Calculated properties

Compound, Space group, Functional, Result
Rb3In10, I4/mmm, r²SCAN+rVV10, net magnetization 0.00 μ_B/atom
AuLi2P, "C2/c, No. 15", hybrid DFT (HSE06), theoretical minimum direct energy gap 0.37 eV
InPt2Se3, "P-3m1, No. 164", r²SCAN+rVV10, mean atomic volume 21.1 Å³ per atom
K2HCl, P4/mmm, r²SCAN+rVV10, theoretical minimum direct energy gap 4.27 eV
MgYPS, "P3m1, No. 156", DFT (r2SCAN), theoretical minimum direct energy gap 2.63 eV
Sc2GaO6B, "P2_1/m, No. 11", DFT (r2SCAN), formation energy from the elements -3.09 eV per atom
AlGaCaS4, "I-4, No. 82", DFT (r2SCAN), formation energy from the elements -1.44 eV per atom
CsCl-type BiTh, -, r²SCAN+rVV10, formation energy from the elements -0.68 eV per atom